Computed values

At the scalar-relativistic r2SCAN level, an isolated pair of neutral Cu and Se atoms (lowest electronic state found, spin-unrestricted) shows an expectation value of S² at a separation of 0.25 Å of 0.75, an expectation value of S² at a separation of 0.3 Å of 0.75, an expectation value of S² at a separation of 0.35 Å of 0.75, an expectation value of S² at a separation of 0.4 Å of 0.75, an expectation value of S² at a separation of 0.45 Å of 8.75 and an expectation value of S² at a separation of 0.5 Å of 0.76.
At the LAK on r2SCAN geometries level, an O atom (bonded to 3 In and 1 Zn; 3.53 Å from the defect) at interstitial H (charge +1; as a hydroxyl; nearest metals Zn at 2.3 Å, In at 2.6 Å, In at 2.6 Å, Zn at 2.6 Å and In at 2.9 Å) in amorphous In-Zn mixed oxide with a molar In-to-Zn ratio of 2:1 (remark: such values missed their lab check; a learned potential made the glass) shows a ¹⁷O quadrupole coupling C_Q (eQV_zz/h) of 2.33 MHz.
At the r2SCAN+rVV10 level, Al0.75Sc0.25N (wurtzite), Ga content 16.7% of cation sites (film orientation (0001), 0% biaxial strain, Al28Sc12Ga8N48 simulation cell, one quasi-random structure) shows an effective coordination number (ECN) of N of 3.8 and an average first-shell bond length of N of 1.939 Å.
At the transition-state theory on HSE06-D3(BJ)//r2SCAN+rVV10 level, the reaction O-[C3H9Si]* + AlCl3 → O-AlCl2* + [C3H9Si]Cl at a full inhibitor layer of (dimethylamino)trimethylsilane (bound by SiMe3(NMe2) + H* → SiC3H9* + C2H7N; 2.8 per nm²) on amorphous SiO2 with 4.1 OH/nm² (surface cell area 1.45 nm², p = 10 Pa) (remark: not checked against measurements; one patch of a glass that a learned potential made; the slab has a lower form; with estimated vibrations) shows an Arrhenius activation energy referenced to the adsorbed state at 250 °C of 1.32 eV, a log10[k(250 °C)/s⁻¹] for the adsorbed precursor state reacting of 0.0, a log10(k_rev/s⁻¹) at 250 °C of 5.4 and a base-10 logarithm of the reactive sticking coefficient, 250 °C of -8.6.
According to PBEsol on rescaled r2SCAN geometries, the Ti–Ti solute pair (both atoms on Al lattice sites) in cubic aluminum (Al) (space group Fm-3m) (108-site cell, d_pair = 4.96 Å, site-to-site distance 4.88 Å, 2 host neighbors in common) (remark: the same calculation in r2SCAN missed its lab check on indium's pairs in Cu and Ag; takes r2SCAN's k-mesh correction, which is too large for this functional) has a binding energy (positive for attraction) of 0.011 eV.
At the r²SCAN level, the antipolar Pbca phase of ZrO2 with 6.25% of the cations replaced by Al, another 3.12% by Ge and 1.56% of the O atoms removed for charge compensation (cell and ions relaxed to zero stress, single Zr29Al2GeO63 SQS cell) (remark: not checked against measurements; the polar phase is strongly distorted) shows a total energy difference with respect to the polar Pca2_1 polymorph of 27.6 meV per formula unit.
According to RPBE//rev-vdW-DF2, the elementary step IrF4* + * → IrF3* + F* on Ir(111) has a forward activation barrier from the adsorbed reactant of 0.32 eV.
At the LAK on r2SCAN geometries level, a Ga atom (bonded to 5 O; 3.10 Å from the defect) at an O vacancy (charge 0; the missing O was bonded to 2 Ga and 1 Zn; nearest metals Zn at 1.6 Å, Ga at 1.6 Å, Ga at 1.6 Å, Ga at 3.1 Å and Ga at 3.3 Å) in amorphous multicomponent oxide with In, Ga and Zn cations in a mole ratio of 1:2:1 (remark: such values missed their lab check; a learned potential made the glass) shows a nuclear quadrupole coupling constant C_Q of ⁷¹Ga of -11.2 MHz.
According to B2GP-PLYP-D3(BJ)//ωB97X-D3(BJ), the dissociative (e,2e) reaction of gas-phase SiHFBr2 leading to neutral SiFBr2 and the H⁺ ion (remark: not checked against measurements) has a reaction threshold energy from thermochemistry at 0 K of 17.37 eV.
At the LC-ωPBE-D3(BJ)/SMD//B3LYP-D4 level, Si–N bond rupture upon H2SO4 attack on the silicon nitride model compound Si(OH)3-N(SiH3)2 in aqueous media (1 M pre-complexed etchant, +3 explicit H2O, associative route) (remark: this method missed its lab check) shows a complexation free energy at 25 °C (reactant complex minus separated reactants) of 11.4 kJ/mol, a Gibbs free energy difference ΔG at 25 °C of transition state 1 (Si-O formation accompanied by H transfer) with respect to the sum of the isolated reactants of 43.3 kJ/mol, a Gibbs free energy of the intermediate (adduct) relative to the separated reactants at 25 °C of 23.9 kJ/mol, a ΔG of TS2 vs. separated reactants (Si–N cleavage, 25 °C) of 36.5 kJ/mol and a Gibbs free energy change from the separated reactants to the product complex at 25 °C of 4.2 kJ/mol.
According to r²SCAN, polar orthorhombic (space group No. 29) HfO2 with Zr on 50% of cation sites, the dopants arranged to fill adjacent cation planes normal to c in turn (at zero stress, Hf16Zr16O64 supercell without domain walls, tensor axes: 1 long axis, 3 along P (P = 0 in fluorite)) (remark: not checked against measurements) has an elastic modulus C44 of 92 GPa, an elastic modulus C55 of 89 GPa and an elastic modulus C66 of 130 GPa.
According to ωB97X-D3(BJ), gaseous Ru(CO)3(py)⁺ (doublet, cation of: tricarbonyl(pyridine)ruthenium) has a shortest centre–ligand Ru–C bond distance of 1.926 Å, a longest Ru(center)–C(ligand) distance of 1.991 Å, a R_Ru–N of 2.129 Å, a smallest angle subtended at ruthenium by two bonded carbon atoms of 91 degrees, a widest C–Ru–C angle of 178 degrees and a smallest angle subtended at ruthenium by its carbon and nitrogen neighbours of 89 degrees.
According to r²SCAN, H interstitial near the amorphous Al2O3/amorphous SiO2 interface (0.3 Å deep in the amorphous SiO2 measured from interface #2, number of bonds: 1 to O for charge +1 e, 1 to Al for charge -1 e) (remark: one site in one model; a metastable level in HSE06; a lower state of another sort isn't counted; the H stays a proton, with its electrons on the stack's own atoms; its depth differs with its charge; the same calculation in HSE06 missed its lab check) has a defect level (+1/0) above E_V of a-Al2O3 of 4.29 eV and a defect level (0/-1) above E_V of a-Al2O3 of 1.59 eV.
According to transition-state theory on r2SCAN+rVV10, the reaction MoOF5* + H2 → MoHOF4* + HF on amorphous TiO2 with 4.1 OH per nm², carrying the product of O-H* + MoF6 → O-MoF5* + HF (with that O pulled off the surface in the product's settled form) (surface cell area 1.46 nm², p = 10 Pa) (remark: not checked against measurements; one patch of a glass that a learned potential made; the precursor's own reaction is doubtful; the reference surface relaxed to a lower form; the surface rearranged as it relaxed) has a log10(k_rev/s⁻¹) at 250 °C of 9.3, an E_a for desorption of the gaseous product (Arrhenius, 250 °C) of 0.46 eV, a base-10 logarithm of the Arrhenius A factor for release of the gaseous product from the surface, in s⁻¹, at 250 °C of 16.0, a log10 k_des (k_des in s⁻¹) for the gaseous product at 250 °C of 11.5 and a base-10 logarithm of the reactive sticking coefficient, 250 °C of -17.7.
According to r2SCAN+rVV10, polar orthorhombic HfO2 (space group Pca2_1) with 12.5% of the cations replaced by In and 12.5% by Nb (stress-free, single Hf24In4Nb4O64 special quasirandom structure, collective polarization reversal through the Pbcm intermediate with oxygen crossing the cation planes) has an average volume per cation in the transition-state structure of 32.42 Å³ and a calculated band gap (at the transition state) of 3.54 eV.
According to harmonic transition-state theory on r2SCAN+rVV10//rev-vdW-DF2, the reaction Ta(CH3O)3(NH3)* → Ta(CH3O)3(NH2)* + H* on N-terminated ε-TaN(10-11) (remark: the same calculation in rev-vdW-DF2 missed its lab check on barriers) has a log10(k_1/s⁻¹), forward step, T = 200 °C of 10.7, a log10(k_1/s⁻¹), forward step, T = 300 °C of 11.3, a log10(k_1/s⁻¹), forward step, T = 400 °C of 11.8 and a log10 of the reverse rate constant in s⁻¹ at 300 °C, per site at unit coverages of -6.1.